Relaxed structures from a DFT study of these cases:
- C on N's site with added H near the interface of Al2O3 on GaN(0001)
- C on N's site near the interface of Al2O3 on GaN(0001)

They can include metastable forms and reference structures, such as a clean host or a free molecule. Learned potentials proposed many of the starting structures, and made any amorphous part.

A periodic cell (Al52CGa75H4N74O79, charge +2, net moment 1 μB), relaxed in HSE06:
285
Lattice="11.4785 0 0 -0.4415 11.47 0 -0.3313 -0.3754 23.6772" pbc="T T T"
N 7.857 5.498 0.046
N 0.792 10.09 0.039
N 8.734 2.459 0.113
N 2.525 4.003 0.066
N 10.947 4.787 0.11
N 6.536 0.173 0.236
N 0.331 1.687 0.184
N 4.749 6.266 0.163
N 1.682 7.066 0.246
N 6.961 8.555 0.156
N 3.904 9.366 0.18
N 10.04 7.836 0.29
N 9.152 10.893 0.281
Ga 5.153 1.484 0.663
Ga 2.154 2.193 0.678
Ga 10.472 3.011 0.749
Ga 7.348 3.741 0.664
Ga 4.307 4.472 0.73
Ga 2.542 10.627 0.73
Ga 8.297 0.734 0.844
Ga 1.22 5.245 0.771
Ga 9.573 6.01 0.784
Ga 6.55 6.754 0.764
Ga 3.481 7.577 0.799
Ga 0.337 8.361 0.817
Ga 5.663 9.83 0.818
Ga 10.963 11.339 0.788
Ga 8.682 9.089 0.875
N 5.184 1.441 2.664
N 2.111 2.193 2.656
N 10.502 2.969 2.707
N 7.398 3.73 2.675
N 4.313 4.491 2.698
N 1.23 5.262 2.722
N 9.611 6.02 2.741
N 6.531 6.788 2.73
N 3.443 7.564 2.741
N 2.541 10.619 2.704
N 10.954 11.375 2.737
N 8.288 0.693 2.776
N 0.351 8.334 2.757
N 8.724 9.093 2.804
N 5.648 9.855 2.76
Ga 3.434 0.93 3.334
Ga 0.356 1.695 3.349
Ga 5.645 3.212 3.325
Ga 2.557 3.965 3.321
Ga 4.766 6.27 3.349
Ga 6.512 0.183 3.365
Ga 8.733 2.482 3.365
Ga 10.94 4.745 3.353
Ga 7.847 5.497 3.354
Ga 1.677 7.047 3.359
Ga 10.061 7.802 3.381
Ga 6.962 8.567 3.401
Ga 3.872 9.354 3.366
Ga 0.797 10.11 3.395
Ga 9.184 10.883 3.394
N 6.52 0.18 5.315
N 3.424 0.932 5.298
N 0.349 1.693 5.314
N 8.746 2.469 5.325
N 5.647 3.222 5.29
N 2.556 3.966 5.272
N 10.935 4.744 5.303
N 7.853 5.517 5.309
N 4.759 6.287 5.307
N 1.669 7.051 5.303
N 10.066 7.804 5.336
N 6.969 8.585 5.343
N 3.867 9.352 5.321
N 0.784 10.102 5.343
N 9.188 10.879 5.343
Ga 5.186 1.445 5.943
Ga 7.408 3.739 5.945
Ga 4.311 4.497 5.908
Ga 1.237 5.252 5.894
Ga 6.53 6.795 5.946
Ga 3.426 7.563 5.94
Ga 11.391 -0.083 5.99
Ga 8.291 0.68 5.959
Ga 2.105 2.203 5.957
Ga 10.514 2.969 5.969
Ga 9.618 6.021 5.954
Ga 0.348 8.315 5.973
Ga 8.747 9.091 5.973
Ga 5.635 9.868 5.955
Ga 2.543 10.627 5.969
N -0.074 -0.093 7.947
N 8.298 0.668 7.91
N 5.174 1.449 7.89
N 2.093 2.2 7.929
N 10.53 2.959 7.94
N 7.418 3.743 7.896
N 4.31 4.513 7.862
C 1.205 5.258 7.881
N 9.611 6.023 7.914
N 6.539 6.814 7.89
N 3.419 7.564 7.898
N 0.344 8.307 7.937
N 8.768 9.088 7.922
N 5.632 9.877 7.9
N 2.53 10.626 7.92
Ga 8.729 2.443 8.549
Ga 5.651 3.222 8.509
Ga 4.773 6.301 8.502
Ga 6.981 8.618 8.522
Ga 3.873 9.374 8.548
Ga 6.516 0.198 8.557
Ga 3.435 0.915 8.594
Ga 2.653 3.9 8.61
Ga 7.827 5.529 8.57
Ga 10.06 7.793 8.603
Ga 0.789 10.098 8.628
Ga 9.195 10.876 8.586
Ga 0.348 1.665 8.65
Ga 10.805 4.727 8.671
Ga 1.694 7.153 8.66
N 5.634 3.259 10.423
N 4.785 6.321 10.416
N 6.99 8.671 10.447
N 6.489 0.25 10.496
N 3.399 0.926 10.537
N 8.745 2.456 10.474
N 2.61 3.972 10.528
N 7.816 5.536 10.522
N 10.071 7.752 10.547
N 3.854 9.376 10.478
N 9.221 10.886 10.527
N 0.347 1.636 10.634
N 10.861 4.74 10.595
N 1.702 7.039 10.592
N 0.803 10.015 10.581
Ga 1.222 5.217 11.025
Ga 7.396 3.72 11.061
Ga 4.397 4.562 11.1
Ga 6.517 6.878 11.086
Ga 3.509 7.594 11.112
Ga 8.771 9.113 11.108
Ga 5.635 9.926 11.073
Ga 8.28 0.671 11.176
Ga 5.153 1.522 11.17
Ga 2.123 2.2 11.238
Ga 10.47 2.912 11.184
Ga 2.54 10.611 11.223
Ga 9.523 6.034 11.312
Ga 0.327 8.246 11.293
Ga -0.512 11.266 11.315
H 8.32 0.632 12.713
O 1.096 5.037 12.845
O 6.599 7.404 12.838
O 4.796 1.947 12.925
O 7.316 3.368 12.871
O 4.78 4.783 12.928
O 3.9 7.513 12.896
O 9.088 8.964 12.927
O 5.327 10.004 12.878
O 1.832 2.466 13.057
O 10.389 3.004 13.096
O 9.032 6.139 13.148
O -0.238 10.71 13.1
O 2.557 10.836 13.094
O 0.229 7.85 13.174
Al 8.152 7.684 13.687
Al 5.601 3.3 13.756
Al 0.5 3.603 13.813
Al 5.31 8.396 13.823
Al 8.708 2.907 13.909
Al 4.048 6.079 13.93
Al 0.845 6.381 13.963
Al 4.161 10.9 13.951
Al 10.574 9.21 14.095
Al 1.133 11.135 14.329
Al 2.83 2.399 14.548
O 8.657 1.328 14.751
O -0.284 5.228 14.832
O 2.446 6.196 14.759
Al 9.339 5.743 14.934
O 6.974 8.633 14.859
O 5.533 0.485 15.006
O 4.123 3.582 14.999
O 4.261 9.43 14.98
O 5.097 6.875 15.066
O 9.64 7.631 15.109
O 3.048 0.736 15.213
O 0.424 0.78 15.201
O 6.669 2.979 15.217
O 8.972 4.03 15.19
O 0.704 9.613 15.237
O 9.447 10.257 15.224
Al 10.149 0.513 15.384
O 1.355 3.145 15.366
Al 7.027 1.172 15.591
O 7.534 5.955 15.672
Al 7.969 9.649 15.948
Al 6.51 7.335 16.137
Al 7.459 4.231 16.293
Al 4.506 0.843 16.5
Al 2.437 6.503 16.506
Al -0.143 5.09 16.639
O 7.256 11.101 16.558
Al 0.623 1.993 16.654
Al 4.336 3.958 16.73
Al 4.078 9.168 16.669
O 10.326 1.484 16.838
O 0.748 6.549 16.848
O 2.603 8.222 16.848
Al 0.97 9.061 16.889
O 9.741 5.83 16.965
Al 9.611 7.612 17.035
O 7.968 8.285 17.09
O 6.148 1.444 17.201
O 3.806 2.363 17.278
O 5.912 4.521 17.363
O 3.217 5.211 17.417
O 5.33 8.062 17.359
O 10.757 8.902 17.443
O 0.029 3.591 17.522
O 3.98 10.761 17.466
O 8.499 3.832 17.778
Al 9.532 2.46 18.037
Al 7.136 0.366 18.075
O 1.51 1.416 18.145
O 1.542 9.846 18.472
Al 9.057 5.362 18.704
O 8.485 1.18 18.76
Al 3.27 2.314 18.958
O 9.689 7.21 19.006
Al 5.066 7.685 19.071
Al 10.275 9.325 19.116
Al 1.53 -0.025 19.206
Al 5.88 4.64 19.185
O 5.904 10.796 19.253
O -0.634 11.037 19.307
Al 0.304 3.47 19.386
O 2.132 3.68 19.383
Al 2.919 5.326 19.374
O 4.64 6.017 19.427
O 1.655 6.646 19.448
O 3.739 8.817 19.441
O 8.686 10.126 19.39
Al 4.089 10.655 19.36
O 10.545 2.209 19.499
O 10.691 4.956 19.484
O 3.386 0.601 19.607
Al 1.932 8.449 19.65
Al 9.856 0.51 19.685
O 4.797 3.277 19.665
O 7.521 5.207 19.706
Al -0.209 6.672 19.824
O 6.488 8.104 19.949
Al 7.108 9.694 19.874
O 0.1 8.509 20.088
O 1.576 -0.284 21.139
O 0.525 3.614 21.317
O 3.035 5.148 21.305
O 3.976 10.626 21.328
O 9.316 0.639 21.419
O 6.719 2.087 21.357
Al 5.228 2.943 21.526
O 5.798 4.768 21.54
O 2.029 8.646 21.473
O 3.408 2.284 21.558
O 8.946 3.859 21.588
Al 7.591 5.13 21.63
O 10.778 6.327 21.567
O 7.234 9.759 21.647
Al 3.162 0.456 21.658
O 8.011 6.917 21.735
Al 2.232 3.642 21.834
O 4.827 7.643 21.753
O 10.025 9.266 21.759
Al 0.47 9.591 21.756
Al 8.335 2.137 21.893
Al 10.596 4.524 21.885
Al 6.625 8.07 21.882
Al 4.476 5.897 21.967
Al 3.658 9.005 21.99
Al 9.619 7.531 22.135
Al 8.76 10.48 22.131
H -0.024 1.288 22.842
H 6.24 -0.233 22.893
H 1.348 6.723 22.905
N 3.091 0.51 23.65
N 5.258 2.863 23.659

A periodic cell (Al52CGa75H5N74O79, charge +1, net moment 1 μB), relaxed in r2SCAN:
286
Lattice="11.4785 0 0 -0.4415 11.47 0 -0.3313 -0.3754 23.6772" pbc="T T T"
N 7.864 5.504 0.038
N 0.798 10.099 0.034
N 8.744 2.465 0.108
N 2.531 4.012 0.077
N 10.956 4.794 0.119
N 6.545 0.18 0.231
N 0.34 1.695 0.184
N 4.756 6.27 0.162
N 1.689 7.072 0.245
N 6.968 8.56 0.152
N 3.912 9.375 0.184
N 10.047 7.841 0.288
N 9.16 10.897 0.286
Ga 5.164 1.491 0.666
Ga 2.163 2.199 0.69
Ga 7.359 3.744 0.667
Ga 4.32 4.475 0.738
Ga 2.55 10.634 0.736
Ga 8.305 0.74 0.846
Ga 10.479 3.016 0.757
Ga 1.228 5.251 0.786
Ga 9.578 6.013 0.792
Ga 6.56 6.757 0.766
Ga 3.491 7.582 0.8
Ga 0.344 8.369 0.818
Ga 5.675 9.836 0.819
Ga 10.971 11.347 0.792
Ga 8.688 9.092 0.881
N 5.192 1.448 2.663
N 2.117 2.206 2.665
N 10.509 2.978 2.714
N 7.404 3.736 2.675
N 4.32 4.497 2.703
N 1.236 5.275 2.734
N 9.616 6.026 2.746
N 6.538 6.794 2.731
N 3.453 7.574 2.74
N 2.547 10.63 2.706
N 10.96 11.387 2.74
N 8.295 0.701 2.778
N 0.355 8.347 2.755
N 8.73 9.1 2.808
N 5.657 9.864 2.76
Ga 3.439 0.943 3.335
Ga 5.65 3.22 3.325
Ga 2.563 3.979 3.333
Ga 4.771 6.279 3.346
Ga 6.516 0.192 3.362
Ga 0.361 1.709 3.357
Ga 8.736 2.492 3.365
Ga 10.944 4.756 3.364
Ga 7.847 5.505 3.355
Ga 1.684 7.068 3.351
Ga 10.065 7.81 3.381
Ga 6.964 8.575 3.399
Ga 3.878 9.366 3.361
Ga 0.801 10.124 3.394
Ga 9.187 10.893 3.393
N 6.525 0.187 5.316
N 3.429 0.943 5.302
N 0.354 1.709 5.325
N 8.748 2.476 5.327
N 5.653 3.226 5.292
N 2.557 3.989 5.289
N 10.948 4.762 5.319
N 7.855 5.52 5.313
N 4.764 6.293 5.307
N 1.68 7.093 5.293
N 10.067 7.812 5.337
N 6.973 8.592 5.346
N 3.876 9.366 5.318
N 0.786 10.119 5.343
N 9.193 10.888 5.346
Ga 5.192 1.45 5.946
Ga 4.323 4.501 5.92
Ga 1.256 5.32 5.886
Ga 6.535 6.801 5.946
Ga 3.442 7.578 5.939
Ga -0.083 -0.071 5.994
Ga 8.295 0.686 5.96
Ga 2.116 2.213 5.972
Ga 10.51 2.98 5.981
Ga 7.413 3.742 5.952
Ga 9.618 6.028 5.963
Ga 0.346 8.335 5.976
Ga 8.751 9.098 5.97
Ga 5.64 9.874 5.955
Ga 2.549 10.634 5.969
H 0.855 4.196 7.562
N 8.292 0.658 7.914
N 5.18 1.44 7.895
N 2.116 2.192 7.946
N 7.429 3.732 7.904
N 4.359 4.497 7.868
C 1.206 5.168 7.928
N 9.575 6.033 7.92
N 6.536 6.817 7.892
N 3.415 7.554 7.893
N 0.345 8.302 7.933
N 8.767 9.092 7.922
N 5.628 9.87 7.903
N 2.536 10.615 7.92
N -0.067 -0.095 7.953
N 10.51 2.955 7.959
Ga 5.665 3.21 8.515
Ga 4.772 6.294 8.494
Ga 6.982 8.614 8.52
Ga 3.863 9.345 8.541
Ga 6.515 0.185 8.559
Ga 3.435 0.907 8.593
Ga 8.738 2.429 8.555
Ga 2.673 3.94 8.615
Ga 7.819 5.526 8.571
Ga 1.664 7.033 8.567
Ga 10.061 7.791 8.593
Ga 0.794 10.074 8.618
Ga 9.201 10.876 8.585
Ga 0.356 1.665 8.65
Ga 10.796 4.764 8.685
N 5.643 3.242 10.435
N 4.782 6.309 10.413
N 6.989 8.662 10.448
N 6.489 0.237 10.501
N 3.406 0.908 10.543
N 8.743 2.436 10.49
N 7.81 5.528 10.529
N 1.693 7.005 10.546
N 10.067 7.743 10.543
N 3.852 9.358 10.477
N 9.221 10.879 10.527
N 0.353 1.627 10.641
N 2.63 3.95 10.553
N 10.851 4.732 10.621
N 0.804 10.003 10.578
Ga 1.227 5.194 11.015
Ga 7.401 3.711 11.066
Ga 4.401 4.55 11.103
Ga 6.507 6.87 11.084
Ga 3.483 7.572 11.091
Ga 8.773 9.106 11.102
Ga 5.628 9.914 11.07
Ga 8.277 0.653 11.191
Ga 5.154 1.51 11.178
Ga 2.133 2.189 11.239
Ga 10.471 2.903 11.183
Ga 2.539 10.595 11.217
Ga 9.519 6.027 11.317
Ga 0.338 8.222 11.259
Ga -0.508 11.257 11.31
H 8.302 0.582 12.723
O 1.115 5.021 12.845
O 6.58 7.399 12.839
O 4.798 1.935 12.943
O 7.325 3.361 12.882
O 4.799 4.784 12.931
O 3.877 7.502 12.888
O 9.077 8.958 12.925
O 5.322 10.004 12.879
O 1.834 2.441 13.065
O 10.397 2.991 13.105
O -0.248 10.704 13.098
O 2.552 10.834 13.09
O 9.019 6.133 13.152
O 0.229 7.843 13.158
Al 8.135 7.68 13.681
Al 5.61 3.302 13.759
Al 0.51 3.592 13.812
Al 5.289 8.393 13.817
Al 8.725 2.904 13.91
Al 4.035 6.068 13.928
Al 0.847 6.375 13.946
Al 4.158 10.911 13.951
Al 10.57 9.197 14.085
Al 1.132 11.135 14.313
Al 2.841 2.397 14.549
O 8.658 1.327 14.755
O -0.284 5.23 14.83
O 2.435 6.195 14.767
Al 9.341 5.742 14.933
O 6.965 8.632 14.86
O 5.544 0.477 15.016
O 4.124 3.594 14.997
O 4.245 9.431 14.977
O 5.084 6.871 15.066
O 9.654 7.631 15.106
O 3.058 0.732 15.214
O 0.425 0.781 15.188
O 6.663 2.98 15.231
O 8.981 4.023 15.199
O 0.71 9.616 15.23
O 9.442 10.248 15.221
Al 10.149 0.503 15.379
O 1.363 3.147 15.375
Al 7.032 1.174 15.602
O 7.529 5.95 15.656
Al 7.96 9.649 15.954
Al 6.503 7.327 16.136
Al 7.462 4.229 16.299
Al 4.51 0.844 16.508
Al 2.426 6.5 16.515
Al 0.623 1.979 16.648
Al -0.153 5.074 16.639
O 7.259 11.103 16.573
Al 4.343 3.968 16.728
Al 4.073 9.168 16.669
O 10.325 1.451 16.847
O 0.746 6.516 16.892
O 2.592 8.224 16.852
Al 0.977 9.098 16.893
O 9.733 5.833 16.962
Al 9.623 7.619 17.032
O 7.971 8.276 17.088
O 6.15 1.451 17.215
O 3.81 2.371 17.275
O 5.92 4.533 17.367
O 3.228 5.218 17.417
O 5.329 8.064 17.355
O 10.767 8.914 17.439
O -0.007 3.565 17.516
O 3.982 10.761 17.467
O 8.503 3.83 17.781
Al 9.558 2.469 18.035
Al 7.147 0.381 18.092
O 1.514 1.403 18.126
O 1.557 9.862 18.475
Al 9.06 5.37 18.702
O 8.493 1.201 18.77
Al 3.29 2.324 18.963
O 9.698 7.229 19.005
Al 5.073 7.686 19.07
Al 10.271 9.318 19.12
Al 1.534 -0.016 19.21
Al 5.89 4.645 19.197
O 5.907 10.806 19.261
O -0.629 11.032 19.313
Al 0.31 3.478 19.392
O 2.133 3.685 19.355
Al 2.927 5.328 19.376
O 4.647 6.02 19.426
O 3.748 8.822 19.433
O 8.681 10.133 19.36
Al 4.094 10.663 19.366
O 10.565 2.206 19.509
O 10.704 4.968 19.46
O 1.672 6.651 19.457
O 3.396 0.611 19.605
Al 9.864 0.512 19.685
O 4.804 3.278 19.665
O 7.531 5.219 19.706
Al 1.944 8.454 19.651
Al -0.194 6.676 19.82
O 6.502 8.102 19.941
Al 7.113 9.696 19.87
O 0.114 8.513 20.082
O 1.582 -0.272 21.14
O 6.73 2.087 21.343
O 0.536 3.628 21.316
O 3.042 5.146 21.304
O 3.983 10.632 21.329
O 9.326 0.638 21.418
Al 5.239 2.944 21.543
O 5.806 4.773 21.53
O 2.04 8.656 21.474
O 3.408 2.294 21.556
O 8.96 3.864 21.58
Al 7.601 5.137 21.642
O 10.788 6.328 21.562
O 7.242 9.766 21.642
Al 3.168 0.466 21.672
O 8.022 6.925 21.728
O 4.833 7.649 21.745
O 10.027 9.271 21.743
Al 0.476 9.6 21.761
Al 8.347 2.139 21.893
Al 2.236 3.65 21.861
Al 10.606 4.528 21.908
Al 6.634 8.075 21.886
Al 4.481 5.902 21.973
Al 3.667 9.012 22.003
Al 9.629 7.534 22.138
Al 8.765 10.486 22.142
H -0.013 1.296 22.84
H 6.249 -0.223 22.887
H 1.354 6.724 22.901
N 5.266 2.87 23.649
N 3.097 0.518 23.651

A periodic cell (Al52CGa75H5N74O79, charge +2), relaxed in r2SCAN:
286
Lattice="11.4785 0 0 -0.4415 11.47 0 -0.3313 -0.3754 23.6772" pbc="T T T"
N 7.863 5.503 0.042
N 0.797 10.098 0.035
N 8.741 2.466 0.109
N 2.53 4.011 0.073
N 10.953 4.795 0.113
N 6.543 0.18 0.231
N 0.338 1.695 0.182
N 4.756 6.269 0.161
N 1.689 7.072 0.243
N 6.968 8.56 0.154
N 3.911 9.374 0.182
N 10.045 7.841 0.29
N 9.158 10.898 0.285
Ga 5.16 1.49 0.662
Ga 2.161 2.199 0.683
Ga 7.356 3.745 0.663
Ga 4.316 4.476 0.733
Ga 2.548 10.633 0.73
Ga 8.303 0.742 0.842
Ga 10.478 3.017 0.75
Ga 1.226 5.251 0.777
Ga 9.578 6.014 0.788
Ga 6.558 6.758 0.763
Ga 3.49 7.582 0.794
Ga 0.342 8.369 0.813
Ga 5.672 9.836 0.814
Ga 10.969 11.347 0.787
Ga 8.687 9.094 0.878
N 5.191 1.447 2.664
N 2.117 2.204 2.663
N 10.509 2.978 2.711
N 7.405 3.735 2.675
N 4.32 4.496 2.701
N 1.236 5.273 2.729
N 9.617 6.025 2.745
N 6.539 6.793 2.731
N 3.453 7.572 2.737
N 2.547 10.627 2.705
N 10.961 11.386 2.738
N 8.294 0.7 2.776
N 0.355 8.345 2.753
N 8.73 9.1 2.807
N 5.657 9.863 2.758
Ga 3.439 0.94 3.332
Ga 5.651 3.218 3.323
Ga 2.563 3.975 3.328
Ga 4.772 6.277 3.344
Ga 1.685 7.064 3.348
Ga 6.517 0.19 3.361
Ga 0.361 1.706 3.354
Ga 8.738 2.49 3.363
Ga 10.947 4.753 3.362
Ga 7.85 5.503 3.353
Ga 10.067 7.809 3.379
Ga 6.966 8.574 3.397
Ga 3.879 9.363 3.359
Ga 0.802 10.121 3.392
Ga 9.189 10.892 3.391
N 6.526 0.186 5.314
N 3.429 0.942 5.299
N 0.354 1.709 5.323
N 8.749 2.475 5.325
N 5.653 3.225 5.29
N 2.557 3.987 5.285
N 10.948 4.761 5.317
N 7.856 5.52 5.311
N 4.764 6.292 5.305
N 1.68 7.092 5.29
N 10.067 7.811 5.336
N 6.973 8.592 5.343
N 3.875 9.365 5.316
N 0.786 10.118 5.341
N 9.193 10.888 5.344
Ga 5.191 1.45 5.945
Ga 4.321 4.502 5.918
Ga 1.256 5.319 5.888
Ga 6.534 6.801 5.945
Ga 3.44 7.578 5.939
Ga -0.083 -0.07 5.995
Ga 8.294 0.686 5.96
Ga 2.115 2.214 5.972
Ga 10.509 2.98 5.982
Ga 7.413 3.742 5.951
Ga 9.619 6.029 5.963
Ga 0.345 8.335 5.976
Ga 8.751 9.099 5.971
Ga 5.639 9.874 5.954
Ga 2.547 10.634 5.969
H 0.839 4.195 7.574
N 8.294 0.656 7.912
N 5.181 1.438 7.892
N 2.117 2.192 7.944
N 7.431 3.731 7.901
N 4.36 4.495 7.866
C 1.211 5.167 7.921
N 9.579 6.032 7.919
N 6.538 6.816 7.889
N 3.415 7.551 7.891
N 0.347 8.3 7.933
N 8.769 9.091 7.92
N 5.629 9.868 7.901
N 2.536 10.614 7.918
N -0.065 -0.097 7.952
N 10.512 2.954 7.958
Ga 5.669 3.208 8.515
Ga 4.774 6.291 8.496
Ga 6.985 8.612 8.523
Ga 3.865 9.341 8.543
Ga 6.518 0.182 8.56
Ga 3.437 0.904 8.596
Ga 8.74 2.426 8.558
Ga 2.675 3.937 8.617
Ga 7.822 5.523 8.574
Ga 1.665 7.031 8.573
Ga 10.064 7.789 8.598
Ga 0.795 10.071 8.622
Ga 9.203 10.874 8.588
Ga 0.358 1.662 8.656
Ga 10.794 4.761 8.692
N 5.645 3.242 10.431
N 4.785 6.308 10.412
N 6.99 8.662 10.447
N 6.491 0.236 10.497
N 3.407 0.908 10.541
N 8.745 2.433 10.489
N 7.812 5.528 10.527
N 1.695 7.004 10.546
N 10.069 7.742 10.544
N 3.853 9.357 10.475
N 9.225 10.878 10.527
N 0.356 1.626 10.641
N 2.632 3.949 10.551
N 10.852 4.731 10.621
N 0.805 10.001 10.578
Ga 1.228 5.195 11.022
Ga 7.403 3.712 11.069
Ga 4.402 4.55 11.108
Ga 6.508 6.871 11.09
Ga 3.484 7.573 11.097
Ga 8.772 9.107 11.11
Ga 5.627 9.914 11.076
Ga 8.278 0.654 11.196
Ga 5.155 1.51 11.18
Ga 2.134 2.188 11.247
Ga 10.472 2.902 11.191
Ga 2.538 10.594 11.223
Ga 9.52 6.028 11.326
Ga 0.338 8.222 11.269
Ga -0.508 11.258 11.319
H 8.303 0.571 12.726
O 1.117 5.023 12.847
O 6.585 7.402 12.84
O 4.801 1.936 12.938
O 7.327 3.358 12.879
O 4.806 4.785 12.928
O 3.882 7.501 12.888
O 9.08 8.957 12.927
O 5.319 10.007 12.879
O 1.833 2.444 13.067
O 10.397 2.992 13.105
O -0.246 10.705 13.1
O 2.551 10.832 13.088
O 9.021 6.132 13.153
O 0.231 7.841 13.158
Al 8.138 7.681 13.69
Al 5.611 3.301 13.762
Al 0.508 3.596 13.819
Al 5.292 8.397 13.823
Al 8.723 2.905 13.916
Al 4.041 6.067 13.931
Al 0.851 6.377 13.953
Al 4.154 10.915 13.956
Al 10.571 9.197 14.095
Al 1.133 11.134 14.321
Al 2.838 2.397 14.554
O 8.66 1.325 14.752
O -0.281 5.227 14.83
O 2.442 6.194 14.766
Al 9.344 5.742 14.937
O 6.965 8.636 14.862
O 5.547 0.482 15.013
O 4.125 3.594 14.992
O 4.246 9.434 14.978
O 5.088 6.873 15.066
O 9.653 7.632 15.105
O 3.063 0.727 15.206
O 0.428 0.778 15.198
O 6.67 2.981 15.227
O 8.983 4.024 15.201
O 0.709 9.61 15.229
O 9.443 10.249 15.224
Al 10.151 0.505 15.385
O 1.364 3.146 15.377
Al 7.036 1.174 15.603
O 7.533 5.954 15.654
Al 7.96 9.652 15.957
Al 6.505 7.329 16.14
Al 7.462 4.233 16.297
Al 4.514 0.846 16.507
Al 2.432 6.505 16.513
Al -0.146 5.084 16.641
O 7.26 11.107 16.575
Al 0.622 1.987 16.655
Al 4.34 3.969 16.725
Al 4.076 9.172 16.67
O 10.324 1.466 16.847
O 0.746 6.537 16.873
O 2.599 8.226 16.854
Al 0.976 9.085 16.892
O 9.738 5.835 16.963
Al 9.621 7.62 17.034
O 7.97 8.278 17.09
O 6.15 1.456 17.213
O 3.807 2.371 17.267
O 5.917 4.537 17.36
O 3.222 5.217 17.419
O 5.33 8.066 17.357
O 10.763 8.915 17.439
O 0.008 3.579 17.521
O 3.984 10.765 17.469
O 8.499 3.835 17.783
Al 9.546 2.469 18.04
Al 7.142 0.383 18.094
O 1.519 1.412 18.134
O 1.555 9.86 18.473
Al 9.058 5.372 18.704
O 8.488 1.201 18.776
Al 3.276 2.32 18.951
O 9.696 7.226 19.008
Al 5.072 7.687 19.07
Al 10.272 9.324 19.117
Al 1.534 -0.017 19.209
Al 5.886 4.645 19.186
O 5.906 10.806 19.263
O -0.629 11.037 19.308
Al 0.308 3.478 19.392
O 2.133 3.685 19.368
Al 2.923 5.33 19.375
O 4.645 6.02 19.429
O 3.748 8.822 19.441
O 8.684 10.135 19.371
Al 4.095 10.664 19.366
O 10.56 2.209 19.507
O 10.697 4.965 19.477
O 1.665 6.651 19.452
O 3.394 0.611 19.608
Al 1.942 8.455 19.65
Al 9.863 0.514 19.686
O 4.802 3.277 19.659
O 7.525 5.22 19.705
Al -0.198 6.679 19.823
O 6.501 8.102 19.943
Al 7.112 9.697 19.87
O 0.11 8.517 20.084
O 1.58 -0.273 21.141
O 0.532 3.621 21.319
O 3.037 5.151 21.306
O 3.984 10.634 21.332
O 9.327 0.641 21.422
O 6.723 2.079 21.35
Al 5.233 2.943 21.526
O 5.803 4.769 21.536
O 2.037 8.653 21.475
O 3.411 2.294 21.561
O 8.953 3.864 21.581
Al 7.597 5.137 21.631
O 10.79 6.333 21.568
O 7.238 9.766 21.645
Al 3.168 0.466 21.663
O 8.02 6.923 21.732
Al 2.235 3.649 21.848
O 4.834 7.649 21.75
O 10.026 9.272 21.751
Al 0.474 9.598 21.755
Al 8.344 2.139 21.887
Al 10.602 4.529 21.893
Al 6.632 8.075 21.881
Al 4.48 5.902 21.966
Al 3.667 9.011 21.994
Al 9.627 7.536 22.136
Al 8.763 10.486 22.137
H -0.015 1.296 22.837
H 6.246 -0.221 22.886
H 1.354 6.725 22.899
N 3.096 0.517 23.651
N 5.266 2.868 23.654
